Calculated properties

compound & case & functional & remark & result \\
\hline
amorphous SiO2 with a surface OH concentration of 4.1 per nm² & reaction O-H* + O-Mo(NtBu)2(NMe2)* → (O)2Mo(NtBu)2* + HNMe2 (later ligand exchange; following O-H* + Mo(NtBu)2(NMe2)2 → O-Mo(NtBu)2(NMe2)* + HNMe2; the grafted Mo is bonded to one O of the surface), 1.45 nm² cell & RPBE//r2SCAN+rVV10 & r2SCAN+rVV10 missed its lab check on barriers; may be largely strain; one patch of a glass that a learned potential made & E_act 0.58 eV; reverse reaction barrier relative to the adsorbed product state 0.08 eV; ΔE‡_overall, largest rise from any state to a subsequent one, desorption step included 0.58 eV \\
Si(111):H with one H per top Si & etch step (*Si)GeH(OH)2 → *SiH + Ge(OH)2(g) (Ge(OH)2 leaving), 1.15 nm² cell & rev-vdW-DF2//r2SCAN+rVV10 & r2SCAN+rVV10 missed its lab check on barriers & E_act 1.59 eV; activation energy of the reverse reaction, measured from the adsorbed products 1.31 eV \\